zeta-Nb2O5, interstitial Cr; DD-RSH-CAM (remark: a lower state may be missing; less sure for a partly filled d or f shell; this method missed its lab check); trap level E_t − E_v (+1/0): 4.61 eV; donor ionization energy (+1/0): 0.21 eV
ordered Hf0.5Zr0.5O2 (#7), W incorporated on the Hf sublattice paired with La incorporated on the Hf sublattice, chemically ordered alloy, most stable configuration at every charge state; HSE06 (remark: not checked against measurements); trap level E_t − E_v (+1/0): 3.25 eV; d(E_T − E_V)/dp, +1/0 level: 0 meV/GPa; shift per unit pressure of the (+1/0) trap depth measured from the conduction band edge, E_C − E_T: 11 meV/GPa
ordered ZnSe0.25S0.75 (#215), interstitial Ni, alloy with ordered site occupancies; DD-RSH-CAM (remark: a lower state may be missing; less sure for a partly filled d or f shell; this method missed its lab check); trap level E_t − E_v (+2/+1): 1.78 eV; trap depth E_c − E_t (+2/+1): 1.93 eV
4H-SiC, interstitial O paired with interstitial C, total magnetic moment 1 μB for q = -1 and 0 μB for q = -2; HSE06; trap level E_t − E_v (−1/−2): 2.93 eV; trap depth E_c − E_t (−1/−2): 0.21 eV